Calculated properties

PBEsol gives Ga2AlN2As (P3m1) a density of states within about 0.2 eV of the Fermi level of 0.154 states/eV per atom.